[DFT (PBEsol)] InGa₂Al₂Sb₅ (I4̄m2): lowest optical-branch frequency at the BZ center (negative for an imaginary mode) = 36.61 cm-1
[PET-OMat-S (machine-learned potential)] PtCuZn₄ (C2/m): average volume per atom = 14.1 A^3/atom
[DFT (PBEsol)] Nb₂Se₅ (C2/c): formation energy = -0.53 eV atom⁻¹
[DFT (PBEsol)] HfSnO4 (Cmmm): average volume per atom = 12.3 A^3/atom